When substitutional Zn on the Ta site in amorphous TaN (average over sites) is calculated with PBEsol on r2SCAN geometries (remark: not checked against measurements; a learned potential made the glass; only 1 site gave a value; sites were chosen for an easy hop of the host's atom), the binding energy with an adjacent tantalum vacancy, positive when binding is favorable is 0.47 eV.

When Be on Ta's site in amorphous Cu50Ta50 (mean over sites) is calculated with DFT (r2SCAN) (remark: not checked against measurements; a learned potential made the glass; only 2 sites gave a value; sites were chosen for an easy hop of the host's atom), the binding energy with an adjacent tantalum vacancy, positive when binding is favorable is -0.38 eV and the Em into a neighbouring V_Ta is 0.33 eV.

When substitutional Li on the Ta site in amorphous TaB2 (average over sites) is calculated with PBEsol on r2SCAN geometries (remark: not checked against measurements; a learned potential made the glass; sites were chosen for an easy hop of the host's atom), the binding energy with an adjacent tantalum vacancy, positive when binding is favorable is -0.11 eV, the Em into a neighbouring V_Ta is 0.41 eV and the vacancy-mechanism activation energy referenced to Ta self-diffusion, ΔEm − Eb with Eb positive for attraction is -1.78 eV.

We ran RPBE on r2SCAN geometries on substitutional La on the Ta site in amorphous Ta4N (average over sites) (remark: not checked against measurements; a learned potential made the glass; only 1 site gave a value; sites were chosen for an easy hop of the host's atom) and found that its binding energy with an adjacent tantalum vacancy, positive when binding is favorable is 0.00 eV, its Em into a neighbouring V_Ta is 0.12 eV and its vacancy-mechanism activation energy referenced to Ta self-diffusion, ΔEm − Eb with Eb positive for attraction is -1.39 eV.